DFT results

crystal & symmetry & method & result \\
\hline
Mg6TiO8 & Fm-3m & r²SCAN+rVV10 & net magnetic moment 0.00 μB/atom \\
Nb3Te2 & I4/mmm & r²SCAN+D4 & formation energy -0.42 eV/atom \\